atomic Rh adsorbed on Rh(111) precovered with 7.9 CO per nm², 1.01 nm² cell by rev-vdW-DF2 => shortest Rh_ads–Rh_surf distance 2.60 angstrom